Simulation summary

When Ga substituting for Au in V4AuC3 (P63/mmc) (16.7% Ga) is calculated with DFT (r2SCAN), the cell length a is 2.919 Å, the unit-cell parameter c is 23.00 Å, the mean dopant–neighbour distance over the 12 closest atoms is 2.863 Å and the relative change in volume per atom is -0.308 %.
We ran DFT-PBEsol on tin incorporated on the platinum sublattice (SnPt) in L12 CrPt3 (1/24 substitution) (remark: doubtful) and found that its cell spin magnetic moment is 23.14 μB.
We ran hybrid DFT (HSE06) on a neutral copper vacancy defect (VCu) (next to 3 Ag, 2 Au and 3 Sn) in Au-Ag-Cu-Sn compound Au4AgCu2Sn5 (P3m1, #156) (36 atoms per supercell) and found that its density of states within about 0.4 eV of the Fermi energy is 0.334 states/eV per atom.
We ran HSE06+D3(BJ) on a 2D sheet of BiSbSe3 (Pmn21, #31) (2-layer) and found that its electron affinity (EA) is 4.30 eV.
We ran WC on P substituting for S (site 1 of 3) in Mg2Zn2S3Se (Pm) (1 in 12) and found that its cell spin magnetic moment is 1 μB and its maximum spin magnetic moment on a single atom is 0.523 μB.
We ran DFT (r2SCAN) on the barium zinc selenide BaZnSe2 (Pnma, #62) (remark: doubtful) and found that its hole effective mass (harmonic mean over directions) is 0.848 m₀.
We ran DFT-PBEsol on the (1 0 0) surface plane of Li-Ba-Bi compound LiBaBi (P4/nmm, #129) (slab thickness = 10.0 Å) and found that its γ_surf is 0.64 J m-2.
We ran rMS-RPBEl on the barium nickel silicide BaNiSi (P4/nmm, #129) and found that its density of states within about 0.2 eV of the Fermi energy is 0.673 states/eV per atom.
When the (001) surface of VAlF5 (Immm) (7.6 Å film) is calculated with PBEsol+U (remark: doubtful: it includes the strain energy of another functional's geometry), the γ_surf is 1.01 J m-2.
When the (001) surface of UWC2 (Pnma) (5.5 Å film) is calculated with r2SCAN+D3(BJ), the density of states within about 0.2 eV of the Fermi energy is 0.953 states/eV per atom.
We ran DFT-PBEsol on bismuth incorporated on the sulfur sublattice (BiS) (5-fold site) in barium lanthanum silver sulfide BaLaAgS3 (Cmcm, #63) (1/18 substitution) and found that its energy of substitution is 3.17 eV.
We ran hybrid DFT (HSE06) on the (0 1 0) surface plane of Ta-Co-Al compound TaCo6Al5 (Cmmm, #65) (slab thickness = 12.2 Å) and found that its net spin moment is 0.41 μB/atom.
When Br2KNa3O (Immm, #71) is calculated with DFT-PBEsol, the volume is 24.5 Å³ per atom.
We ran DFT (r2SCAN) on Ge substituting for Al in Ta4NiAl (P4/mcc) (1 in 4) and found that its energy of substitution is -0.80 eV.
We ran DFT-PBEsol on La4AlSn3 (Pmm2) and found that its density of states within about 0.4 eV of the Fermi energy is 0.885 states/eV per atom.
When BaSr2Ca4 (P3m1) is calculated with DFT-PBEsol, the bulk modulus B_0 is 14 GPa.
When the (001) surface of TiVO4 (C2/m) (18.5 Å film) is calculated with DFT (r2SCAN), the ionisation energy is 6.09 eV.
We ran vdW-DF-C09 on Ga4GeSiTe2 (I-4, #82) and found that its hole effective mass (harmonic mean over directions) is 0.077 m₀ and its ΔH_mix relative to Ga2GeTe (I-42d) and Ga2SiTe (I-42d) is 0.469 meV atom⁻¹.
When a neutral N vacancy (site 4 of 4) in V2W3CN4 (P3m1) (40-atom cell) is calculated with r2SCAN+SOC, the density of states within about 0.4 eV of the Fermi energy is 0.294 states/eV per atom.
When a neutral Mg vacancy in Sr2MgS3 (P-3m1) (24-atom cell) is calculated with DFT (r2SCAN) (remark: doubtful: the moment doesn't fit the electron count, so bands are partly filled on this k-mesh), the cell spin magnetic moment is 1.898 μB and the maximum spin magnetic moment on a single atom is 0.248 μB.
We ran OFR2 on manganese incorporated on the iron sublattice (MnFe) in Zr-Fe-Au compound ZrFe4Au (F-43m, #216) (1/16 substitution) (remark: doubtful: it includes the strain energy of another functional's geometry) and found that its energy of substitution is 0.19 eV.
When Cd5S3Se5Zn3 (P3m1, #156) is calculated with hybrid DFT (HSE06), the calculated largest eigenvalue gap in the neighborhood of the Fermi level is 1.536 eV and the calculated energy gap between occupied and unoccupied states is 1.536 eV.
We ran optPBE-vdW on the (101) surface of Rh2In2Sn (P4/mbm) (11.4 Å film) and found that its density of states within about 0.2 eV of the Fermi energy is 0.525 states/eV per atom.
We ran DFT (LDA) on fluorine incorporated on the chlorine sublattice (FCl) in a sheet of Cl2Se2Zr (25% F doping) (remark: doubtful) and found that its electron affinity (EA) is 4.57 eV.
When iron incorporated on the titanium sublattice (FeTi) in ilmenite nickel titanate (R-3, #148) (1/8 substitution) is calculated with r2SCAN+rVV10 (remark: not the ground state; doubtful: it includes the strain energy of another functional's geometry), the energy of substitution is 6.27 eV.
We ran BLYP on the (1 0 0) surface plane of cobalt silicide Co3Si (I4/mmm, #139) (slab thickness = 5.3 Å) and found that its work function φ is 4.17 eV.
We ran hybrid DFT (HSE06) on ordered Mg0.5Zn0.5La (Fm-3m, #225) (remark: doubtful: it includes the strain energy of another functional's geometry) and found that its ΔE_f is -0.22 eV atom⁻¹.
We ran DFT-PBEsol on the titanium nickel germanide Ti3Ni4Ge4 (Immm, #71) and found that its ΔE_f is -0.64 eV atom⁻¹.
We ran DFT (r2SCAN) on O substituting for N (site 1 of 3) in TaNb6C2N5 (P-6m2) (20% O) and found that its density of states within about 0.4 eV of the Fermi energy is 0.244 states/eV per atom.
We ran DFT-PBEsol on the (010) surface of Sc6NiZn5 (Cmmm) (20.8 Å film) and found that its density of states within about 0.2 eV of the Fermi energy is 0.817 states/eV per atom.
We ran DFT (r2SCAN) on the (11-20) surface plane of Ni-Au-In compound NiAuIn2 (P-3m1, #164) (slab thickness = 4.2 Å) and found that its mean NN distance is 2.562 Å, its film thickness t from the outermost nuclear positions is 2.087 Å and its shortest interatomic distance d_min is 2.548 Å.
When VZn8 (I4/mmm) is calculated with MACE-MPA-0 (machine-learned potential), the volume is 14.5 Å³ per atom.